{"formula": "Cs3AsSe4(001)", "sg": "Pnma", "case": "terminated by Se over 2 Cs", "xc": "r²SCAN+rVV10", "surface energy [J/m2]": 0.27}
{"formula": "Na6Be8O11(100)", "sg": "P-1", "case": "terminated by 2 Be over Be", "xc": "r2SCAN", "surface energy [J/m2]": 0.90}
{"formula": "ZrIrSi(101)", "sg": "Pnma", "case": "terminated by ZrSi over Zr", "xc": "r2SCAN", "surface energy [J/m2]": 2.18}
{"formula": "RhAsS(100)", "sg": "Pca21", "case": "terminated by AsS over 2 Rh", "xc": "r2SCAN", "surface energy [J/m2]": 1.25}
{"formula": "As2Te2S", "sg": "R-3m", "case": "(0001) surface, ending in Te over As", "xc": "r²SCAN+rVV10", "surface energy [J/m2]": 0.17}
{"formula": "Ba9Ge4O(001)", "sg": "I4/m", "case": "terminated by Ba9Ge4O over Ba9Ge4O", "xc": "r2SCAN", "surface energy [J/m2]": 0.52}
{"formula": "SrMgPt(001)", "sg": "Pnma", "case": "terminated by Sr over Pt", "xc": "r2SCAN", "surface energy [J/m2]": 0.81}
{"formula": "SnGeO3", "sg": "P21/c", "case": "(110) surface, ending in Sn over 2 O", "xc": "r²SCAN+rVV10", "surface energy [J/m2]": 0.33}
{"formula": "PrZnSbO", "sg": "P4/nmm", "case": "(001) surface, ending in half a plane of Zn over Sb", "xc": "r2SCAN", "surface energy [J/m2]": 0.93}
{"formula": "BaRuO4F(001)", "sg": "P-1", "case": "terminated by O over F", "xc": "r2SCAN", "surface energy [J/m2]": 0.31}
{"formula": "LaIrSiP(001)", "sg": "P4/nmm", "case": "terminated by P over La", "xc": "r2SCAN", "surface energy [J/m2]": 0.37}
{"formula": "nickel(II) pyrovanadate(001)", "sg": "P21/c", "case": "terminated by O (out of NiVO) over a half layer of O, NiV (out of NiVO) and O", "xc": "r²SCAN+U", "surface energy [J/m2]": 0.86}